First-principles data

PtAuSb2 in P-3m1; HSE06; formation energy: -0.32 eV per atom
RuAgF6 in R-3, +1.2% uniaxial strain parallel to [0001]; r²SCAN; volume: 14.4 Å³ per atom
SrSn4Se4S in Immm; r²SCAN (remark: doubtful: the gap is so narrow that the bands may be inverted); hole mass (harmonic mean over directions): 0.088 m_e
TaPd5Si in P4/mmm; PET-OMat-S (machine-learned potential); bulk modulus: 177 GPa
Ta5Ti3 in Im-3m; EAM (force field); lowest optical phonon at the zone centre (negative if imaginary): 69.42 cm⁻¹
Nb2AuAl in I4/mmm; PET-MAD-S 1.6 (machine-learned potential); formation energy: -0.35 eV per atom
Na2Mn3Cl8 in R-3m, two-up, one-down spin sequence; HSE06; net magnetic moment: 0.38 μB per atom
WRu4 in I4/m; MACE-MPA-0 (machine-learned potential); elastic constant C44: 204.6 GPa; Poisson's ratio (Hill average): 0.291; longitudinal speed of sound in a polycrystal: 6.330 km/s; transverse speed of sound in a polycrystal: 3.435 km/s; elastic Debye temperature: 468.4 K
HgGe3C2 in P3m1, on the lattice of PbGe3C2; SG4 (remark: doubtful); density of states within about 0.2 eV of the Fermi level: 0.382 states/eV per atom
Ta6VFe in Cmmm; PBEsol; net magnetic moment: 0.01 μB per atom
Xe in Fm-3m; HSE06+D3; theoretical band gap: 7.38 eV [experiment: Xe (solid): band gap = 9.28 eV (Wannier exciton series limit, exciton absorption spectra)]
Ti2Ru7 in Fmmm, [001] axis strained by +1.5%, remaining dimensions unchanged; PBEsol; theoretical band gap: 0.00 eV
CaAgTeF in P4/nmm, +1% uniaxial strain parallel to [001]; r²SCAN; volume: 20.9 Å³ per atom
Y2Zr2BiSb in Cmmm; r²SCAN; density of states within about 0.4 eV of the Fermi level: 0.906 states/eV per atom; energy relative to the Cmcm order: -0.617 meV/atom
Hf6Ga2Ge in P4/mmm; MACE-MPA-0 (machine-learned potential) (remark: without LO-TO splitting); highest zone-center phonon frequency: 349 cm⁻¹
C18H8N4Se2 in C2/m, at p = 1 GPa; rVV10; density of states within about 0.4 eV of the Fermi level: 0.186 states/eV per atom